When MgCd2CuO4 (R3m) is calculated with r²SCAN, the density is 5.657 g/cm^3, the mean nearest-neighbour distance is 2.032 Å, the a-axis lattice constant is 3.392 Å, the c-axis lattice parameter is 33.30 Å and the avg. NN distance at the Cu site (4 neighbors) is 1.991 Å.
When orthorhombic CoRh$_{3}$Fe$_{2}$Ga$_{2}$ (Fmmm) is calculated with r²SCAN, the density is 9.819 g/cm^3, the mean nearest-neighbour distance is 2.561 Å, the a-axis lattice constant is 5.994 Å, the unit-cell edge length b is 8.309 Å, the c-axis lattice parameter is 8.405 Å and the mean interatomic distance between cobalt and its 8 nearest neighbouring atoms is 2.571 Å.
When Cd2Mg2SeTe3 (P3m1) is calculated with r²SCAN, the density is 4.673 g/cm^3, the mean nearest-neighbour distance is 2.747 Å, the a-axis lattice constant is 4.520 Å, the c-axis lattice parameter is 14.77 Å and the avg. NN distance at the Mg site (4 neighbors) is 2.748 Å.
When YScAs (P4/nmm) is calculated with r²SCAN, the density is 5.203 g/cm^3, the mean nearest-neighbour distance is 2.943 Å, the a-axis lattice constant is 4.121 Å, the c-axis lattice parameter is 7.847 Å and the avg. NN distance at the Sc site (8 neighbors) is 2.916 Å.
We ran r²SCAN on Nb4Ru3Mo2 (P-3m1) and found that its density is 10.02 g/cm^3, its mean nearest-neighbour distance is 2.668 Å, its a-axis lattice constant is 4.487 Å, its c-axis lattice parameter is 8.242 Å and its d$_{avg}$ (Ru site to first-shell neighbours) is 2.893 Å.
We ran r²SCAN on HfTiSi (P4/nmm) and found that its density is 8.233 g/cm^3, its mean nearest-neighbour distance is 2.692 Å, its a-axis lattice constant is 3.759 Å, its c-axis lattice parameter is 7.264 Å and its shortest Ti nearest-neighbor distance is 2.658 Å.
When orthorhombic Ba$_{2}$CdF$_{6}$ (Immm) is calculated with r²SCAN, the density is 5.331 g/cm^3, the mean nearest-neighbour distance is 2.435 Å, the a-axis lattice constant is 4.219 Å, the unit-cell edge length b is 5.966 Å, the c-axis lattice parameter is 12.40 Å and the avg. NN distance at the Cd site (8 neighbors) is 2.414 Å.
When cubic CsHgCl$_{3}$ is calculated with GGA-PBEsol (remark: doubtful), the density is 4.968 g/cm^3, the mean nearest-neighbour distance is 2.857 Å, the a-axis lattice constant is 5.278 Å and the avg. NN distance at the Hg site (6 neighbors) is 2.639 Å. Experiment gives it a = 5.45 Å (E2_1 (perovskite type)).
We ran GGA-PBEsol on tetragonal Gd$_{3}$GaO (P$\bar{4}$m2) and found that its density is 8.929 g/cm^3, its mean nearest-neighbour distance is 2.542 Å, its a-axis lattice constant is 4.698 Å, its c-axis lattice parameter is 4.697 Å and its avg. NN distance at the Ga site (12 neighbors) is 3.322 Å.
When trigonal ZrMoNbN$_{3}$ (P3m1) is calculated with r²SCAN, the density is 8.162 g/cm^3, the mean nearest-neighbour distance is 2.202 Å, the a-axis lattice constant is 3.142 Å, the c-axis lattice parameter is 7.665 Å and the avg. NN distance at the Mo site (6 neighbors) is 2.200 Å.
When hexagonal Ca$_{3}$AgAl$_{3}$Sn$_{2}$ (P$\bar{6}$2m) is calculated with r²SCAN, the density is 4.311 g/cm^3, the mean nearest-neighbour distance is 2.913 Å, the a-axis lattice constant is 7.288 Å, the c-axis lattice parameter is 4.575 Å and the avg. NN distance at the Ag site (9 neighbors) is 2.896 Å.
When monoclinic NbMnTe$_{4}$ (P2/m) is calculated with r2SCAN+rVV10, the density is 6.577 g/cm^3, the mean nearest-neighbour distance is 2.756 Å, the a-axis lattice constant is 6.407 Å, the unit-cell edge length b is 3.799 Å, the c-axis lattice parameter is 6.828 Å and the interaxial angle β in the conventional cell is 90.49 deg.
We ran r²SCAN on monoclinic NiRu$_{3}$ (C2/m) and found that its density is 11.66 g/cm^3, its mean nearest-neighbour distance is 2.606 Å, its a-axis lattice constant is 8.734 Å, its unit-cell edge length b is 2.644 Å, its c-axis lattice parameter is 4.530 Å and its interaxial angle β in the conventional cell is 99.82 deg.
We ran r²SCAN on rhombohedral Au$_{3}$Sn$_{2}$Pb (R32) and found that its density is 12.01 g/cm^3, its mean nearest-neighbour distance is 2.837 Å, its a-axis lattice constant is 7.661 Å and its avg. NN distance at the Au site (8 neighbors) is 2.893 Å.
When trigonal CsPdO$_{6}$Cl (P312) is calculated with HSE06, the density is 4.493 g/cm^3, the mean nearest-neighbour distance is 1.844 Å, the a-axis lattice constant is 4.840 Å, the c-axis lattice parameter is 6.754 Å and the avg. NN distance at the Cl site (6 neighbors) is 1.659 Å.
When rhombohedral BaNiLiGa (R3m) is calculated with r²SCAN, the density is 4.998 g/cm^3, the mean nearest-neighbour distance is 2.656 Å, the a-axis lattice constant is 4.325 Å and the avg. NN distance at the Ba site (11 neighbors) is 3.439 Å.